Simulation summary

Q: What does r²SCAN give for the (01-11) surface of Co2Al2Ge (space group P-3m1, no. 164)?
A: The hydrogen adsorption energy calculated with the r²SCAN functional is -0.72 eV, the nitrogen adsorption energy calculated with the r²SCAN functional is -0.52 eV and the E_ads(H) − E_ads(N) (r2SCAN) is -0.20 eV.

Q: What does r²SCAN give for the (001) surface of NiPtGe (space group P4/nmm, no. 129) (slab: large)?
A: The hydrogen adsorption energy calculated with the r²SCAN functional is -0.30 eV, the ΔE_ads(CO) at the r²SCAN level is -1.53 eV and the r2SCAN adsorption energy of H relative to that of CO is 1.23 eV.

Task: estimate the r²SCAN result for the (10-14) surface of TbTaC2 (space group R-3m, no. 166).
Answer: hydrogen adsorption energy calculated with the r²SCAN functional -0.93 eV, chlorine adsorption energy calculated with the r²SCAN functional -1.72 eV and E_ads(H) − E_ads(Cl) (r2SCAN) 0.79 eV

Q: What does r²SCAN give for the (0001) surface of Pd2Ti4N3 (space group P-3m1, no. 164) (slab: large)?
A: The hydrogen adsorption energy calculated with the r²SCAN functional is -0.22 eV, the ΔE_ads(OH) at the r²SCAN level is 0.34 eV and the r2SCAN adsorption energy of H relative to that of OH is -0.56 eV.

Q: What does r²SCAN give for the (10-14) surface of Y2BiSb (space group R-3m, no. 166) (slab: large)?
A: The hydrogen adsorption energy calculated with the r²SCAN functional is 0.83 eV, the ΔE_ads(CO) at the r²SCAN level is -0.68 eV and the r2SCAN adsorption energy of H relative to that of CO is 1.51 eV.

Task: estimate the r²SCAN result for the (101) surface of ZrNiSi (space group Pnma, no. 62) (slab: large).
Answer: hydrogen adsorption energy calculated with the r²SCAN functional -1.00 eV

Task: estimate the r²SCAN result for the (10-10) surface of PtTl (space group P6_3/mmc, no. 194) (slab: large).
Answer: hydrogen adsorption energy calculated with the r²SCAN functional -0.54 eV, sulfur adsorption energy calculated with the r²SCAN functional -0.24 eV and E_ads(H) − E_ads(S) (r2SCAN) -0.30 eV

Q: What does r²SCAN give for the (111) surface of CaPdIn2 (space group Cmcm)?
A: The hydrogen adsorption energy calculated with the r²SCAN functional is -0.15 eV, the ΔE_ads(CO) at the r²SCAN level is -0.68 eV and the r2SCAN adsorption energy of H relative to that of CO is 0.53 eV.

Q: What does r²SCAN give for the (201) surface of Co2Ni5 (space group C2/c, no. 15)?
A: The hydrogen adsorption energy calculated with the r²SCAN functional is -0.62 eV, the sulfur adsorption energy calculated with the r²SCAN functional is -2.00 eV and the E_ads(H) − E_ads(S) (r2SCAN) is 1.39 eV.

Q: What does r²SCAN give for the (131) surface of Ni5CuB6 (space group Amm2) (slab: large)?
A: The hydrogen adsorption energy calculated with the r²SCAN functional is -0.49 eV, the chlorine adsorption energy calculated with the r²SCAN functional is -0.97 eV and the E_ads(H) − E_ads(Cl) (r2SCAN) is 0.47 eV.

Q: What does r²SCAN give for the (001) surface of Ba2La6Ni8Sn15Sb (space group Pmm2, no. 25) (slab: large)?
A: The hydrogen adsorption energy calculated with the r²SCAN functional is -1.09 eV, the ΔE_ads(CO) at the r²SCAN level is -2.54 eV and the r2SCAN adsorption energy of H relative to that of CO is 1.45 eV.

Task: estimate the r²SCAN result for the (110) surface of Mn3Ni8Ga5 (space group Pm-3m, no. 221) (slab: large).
Answer: hydrogen adsorption energy calculated with the r²SCAN functional -0.79 eV

Task: estimate the r²SCAN result for the (0001) surface of Pd15B2 (space group P3) (slab: large).
Answer: hydrogen adsorption energy calculated with the r²SCAN functional -0.70 eV, oxygen adsorption energy calculated with the r²SCAN functional 0.99 eV and E_ads(H) − E_ads(O) (r2SCAN) -1.70 eV

Task: estimate the r²SCAN result for the (010) surface of long-period superstructure ε-Cu3Sn.
Answer: hydrogen adsorption energy calculated with the r²SCAN functional -0.38 eV, ΔE_ads(CO) at the r²SCAN level -0.81 eV and r2SCAN adsorption energy of H relative to that of CO 0.43 eV

Task: estimate the r²SCAN result for the (010) surface of Hf4NiAg2Te (space group Cmcm, no. 63) (slab: large).
Answer: hydrogen adsorption energy calculated with the r²SCAN functional -0.29 eV, chlorine adsorption energy calculated with the r²SCAN functional -1.16 eV and E_ads(H) − E_ads(Cl) (r2SCAN) 0.86 eV

Task: estimate the r²SCAN result for the (110) surface of beta-MoGe2 (space group I4/mmm, no. 139) (slab: large).
Answer: hydrogen adsorption energy calculated with the r²SCAN functional -0.24 eV, sulfur adsorption energy calculated with the r²SCAN functional -1.40 eV and E_ads(H) − E_ads(S) (r2SCAN) 1.17 eV

Task: estimate the r²SCAN result for the (111) surface of Mn2B (space group Cmcm, no. 63) (slab: large).
Answer: hydrogen adsorption energy calculated with the r²SCAN functional -0.48 eV, chlorine adsorption energy calculated with the r²SCAN functional -1.71 eV and E_ads(H) − E_ads(Cl) (r2SCAN) 1.23 eV

Task: estimate the r²SCAN result for the (011) surface of ZrSn2 (space group Fddd, no. 70) (slab: large).
Answer: hydrogen adsorption energy calculated with the r²SCAN functional -0.38 eV, nitrogen adsorption energy calculated with the r²SCAN functional -1.22 eV and E_ads(H) − E_ads(N) (r2SCAN) 0.84 eV

Task: estimate the r²SCAN result for the (11-2) surface of MnAg3Au2 (space group C2/m, no. 12) (slab: large).
Answer: hydrogen adsorption energy calculated with the r²SCAN functional 0.06 eV, ΔE_ads(CO) at the r²SCAN level -0.67 eV and r2SCAN adsorption energy of H relative to that of CO 0.73 eV

Task: estimate the r²SCAN result for the (0001) surface of Ta3MoS8 (space group P63/mmc) (slab: large).
Answer: hydrogen adsorption energy calculated with the r²SCAN functional 0.14 eV

Task: estimate the r²SCAN result for the (311) surface of ZrGa2 (space group Cmmm) (slab: large).
Answer: hydrogen adsorption energy calculated with the r²SCAN functional -0.49 eV, nitrogen adsorption energy calculated with the r²SCAN functional -1.36 eV and E_ads(H) − E_ads(N) (r2SCAN) 0.86 eV

Q: What does r²SCAN give for Ti5C4N (space group I4/m, no. 87) (slab: large)?
A: The hydrogen adsorption energy calculated with the r²SCAN functional is -0.28 eV.

Q: What does r²SCAN give for the (010) surface of IrS2 (space group P-1) (slab: large)?
A: The hydrogen adsorption energy calculated with the r²SCAN functional is -0.69 eV, the ΔE_ads(CO) at the r²SCAN level is -1.92 eV and the r2SCAN adsorption energy of H relative to that of CO is 1.23 eV.

Task: estimate the r²SCAN result for the (111) surface of η-Ti4Cu2O.
Answer: hydrogen adsorption energy calculated with the r²SCAN functional -1.31 eV

Task: estimate the r²SCAN result for the (0001) surface of Ni18ZnGa11Al6 (space group P-62m, no. 189).
Answer: hydrogen adsorption energy calculated with the r²SCAN functional -0.87 eV, chlorine adsorption energy calculated with the r²SCAN functional -1.52 eV and E_ads(H) − E_ads(Cl) (r2SCAN) 0.64 eV

Task: estimate the r²SCAN result for Ta2Si3As (space group P3_112, no. 151).
Answer: hydrogen adsorption energy calculated with the r²SCAN functional -0.30 eV, sulfur adsorption energy calculated with the r²SCAN functional -2.11 eV and E_ads(H) − E_ads(S) (r2SCAN) 1.81 eV

Task: estimate the r²SCAN result for the (100) surface of Ta3Nb2Te (space group P2_1/c, no. 14) (slab: large).
Answer: hydrogen adsorption energy calculated with the r²SCAN functional -0.62 eV, chlorine adsorption energy calculated with the r²SCAN functional -0.93 eV and E_ads(H) − E_ads(Cl) (r2SCAN) 0.31 eV

Task: estimate the r²SCAN result for the (211) surface of Nb2In4Ga (space group P4/mbm, no. 127) (slab: large).
Answer: hydrogen adsorption energy calculated with the r²SCAN functional -0.42 eV, nitrogen adsorption energy calculated with the r²SCAN functional -1.24 eV and E_ads(H) − E_ads(N) (r2SCAN) 0.83 eV

Q: What does r²SCAN give for the (001) surface of NiPd3Au2Al3 (space group I4mm, no. 107) (slab: large)?
A: The hydrogen adsorption energy calculated with the r²SCAN functional is 0.07 eV, the oxygen adsorption energy calculated with the r²SCAN functional is 2.68 eV and the E_ads(H) − E_ads(O) (r2SCAN) is -2.61 eV.

Task: estimate the r²SCAN result for the (100) surface of TiNb3O4 (space group Pm-3n) (slab: large).
Answer: hydrogen adsorption energy calculated with the r²SCAN functional -0.52 eV

Q: What does r²SCAN give for the (10-10) surface of K3O (space group P6_3/mcm, no. 193) (slab: large)?
A: The hydrogen adsorption energy calculated with the r²SCAN functional is -0.08 eV, the ΔE_ads(CO) at the r²SCAN level is -0.27 eV and the r2SCAN adsorption energy of H relative to that of CO is 0.19 eV.

Task: estimate the r²SCAN result for the (110) surface of CsPt4Si4 (space group I4/m) (slab: large).
Answer: hydrogen adsorption energy calculated with the r²SCAN functional -0.89 eV, ΔE_ads(CO) at the r²SCAN level -1.59 eV and r2SCAN adsorption energy of H relative to that of CO 0.70 eV